Calculated properties

gas-phase reaction Cr(CO)5(thf) → Cr(CO)5 + THF, thf: tetrahydrofuran / a collision-limit estimate on CCSD(T)//PBE0-D3(BJ) (remark: not checked against measurements; the program warned about an electronic state) / log10 of the upper limit to the high-pressure-limit rate constant (s⁻¹) at 200 °C: 6.2 / log10 of the upper limit to the high-pressure-limit rate constant (s⁻¹) at 300 °C: 8.4 / log10 of the upper limit to the high-pressure-limit rate constant (s⁻¹) at 400 °C: 10.0
gas-phase reaction BBr3(PH3) → BBr3 + PH3 / a collision-limit estimate on ωB97M-V//PBE0-D3(BJ) (remark: not checked against measurements; at the collision or kT/h limit) / log10 of the upper limit to the high-pressure-limit rate constant (s⁻¹) at 200 °C: 13.0 / log10 of the upper limit to the high-pressure-limit rate constant (s⁻¹) at 300 °C: 13.1
gas-phase reaction SiF3(SMe) → SiF3 + SMe / a collision-limit estimate on ωB97M-V//PBE0-D3(BJ) (remark: not checked against measurements) / log10 of the upper limit to the high-pressure-limit rate constant (s⁻¹) at 200 °C: -25.0 / log10 of the upper limit to the high-pressure-limit rate constant (s⁻¹) at 300 °C: -17.4 / log10 of the upper limit to the high-pressure-limit rate constant (s⁻¹) at 400 °C: -12.1
the gas-phase reaction La(iPr)3 → La(iPr)2 + iPr / a collision-limit estimate on ωB97M-V//PBE0-D3(BJ) (remark: not checked against measurements) / log10 of the upper limit to the high-pressure-limit rate constant (s⁻¹) at 200 °C: -8.5 / log10 of the upper limit to the high-pressure-limit rate constant (s⁻¹) at 300 °C: -3.5 / log10 of the upper limit to the high-pressure-limit rate constant (s⁻¹) at 400 °C: 0.0
gas-phase reaction SnMe3(NMe2) → SnMe2(NMe2) + Me / a collision-limit estimate on ωB97M-V//PBE0-D3(BJ) (remark: not checked against measurements) / log10 of the upper limit to the high-pressure-limit rate constant (s⁻¹) at 200 °C: -12.5 / log10 of the upper limit to the high-pressure-limit rate constant (s⁻¹) at 300 °C: -7.1 / log10 of the upper limit to the high-pressure-limit rate constant (s⁻¹) at 400 °C: -3.3
gas-phase reaction Si(NMe2)3(OH) → Si(NMe2)2(OH) + NMe2 / a collision-limit estimate on ωB97M-V//PBE0-D3(BJ) (remark: not checked against measurements) / log10 of the upper limit to the high-pressure-limit rate constant (s⁻¹) at 200 °C: -26.4 / log10 of the upper limit to the high-pressure-limit rate constant (s⁻¹) at 300 °C: -18.2 / log10 of the upper limit to the high-pressure-limit rate constant (s⁻¹) at 400 °C: -12.5
the gas-phase reaction VO(OiPr)3 → VO(OiPr)2 + OiPr / a collision-limit estimate on PBE0-D3(BJ) (remark: not checked against measurements) / log10 of the upper limit to the high-pressure-limit rate constant (s⁻¹) at 200 °C: -16.0 / log10 of the upper limit to the high-pressure-limit rate constant (s⁻¹) at 300 °C: -9.3 / log10 of the upper limit to the high-pressure-limit rate constant (s⁻¹) at 400 °C: -4.6
gas-phase reaction CrO2(OiPr)2 → CrO2(OiPr) + OiPr / a collision-limit estimate on ωB97M-V//PBE0-D3(BJ) (remark: not checked against measurements; unsure, as CCSD(T) disagrees) / log10 of the upper limit to the high-pressure-limit rate constant (s⁻¹) at 200 °C: -9.9 / log10 of the upper limit to the high-pressure-limit rate constant (s⁻¹) at 300 °C: -4.5 / log10 of the upper limit to the high-pressure-limit rate constant (s⁻¹) at 400 °C: -0.7
gas-phase reaction AsMe2(OH) → AsMe2 + OH / a collision-limit estimate on ωB97M-V//PBE0-D3(BJ) (remark: not checked against measurements) / log10 of the upper limit to the high-pressure-limit rate constant (s⁻¹) at 200 °C: -20.8 / log10 of the upper limit to the high-pressure-limit rate constant (s⁻¹) at 300 °C: -14.1 / log10 of the upper limit to the high-pressure-limit rate constant (s⁻¹) at 400 °C: -9.4
gas-phase reaction SnHBr3 → SnHBr2 + Br / a collision-limit estimate on ωB97M(2)//PBE0-D3(BJ) (remark: not checked against measurements) / log10 of the upper limit to the high-pressure-limit rate constant (s⁻¹) at 200 °C: -17.0 / log10 of the upper limit to the high-pressure-limit rate constant (s⁻¹) at 300 °C: -11.0 / log10 of the upper limit to the high-pressure-limit rate constant (s⁻¹) at 400 °C: -6.8
the gas-phase reaction AlMe2(OSiMe3) → AlMe2 + OSiMe3 / a collision-limit estimate on PBE0-D3(BJ) (remark: not checked against measurements) / log10 of the upper limit to the high-pressure-limit rate constant (s⁻¹) at 200 °C: -41.0 / log10 of the upper limit to the high-pressure-limit rate constant (s⁻¹) at 300 °C: -30.5 / log10 of the upper limit to the high-pressure-limit rate constant (s⁻¹) at 400 °C: -23.1
gas-phase reaction GeCl3(hmds) → GeCl3 + hmds, hmds: bis(trimethylsilyl)amido / a collision-limit estimate on CCSD(T)//PBE0-D3(BJ) (remark: not checked against measurements) / log10 of the upper limit to the high-pressure-limit rate constant (s⁻¹) at 200 °C: -20.9 / log10 of the upper limit to the high-pressure-limit rate constant (s⁻¹) at 300 °C: -13.6 / log10 of the upper limit to the high-pressure-limit rate constant (s⁻¹) at 400 °C: -8.4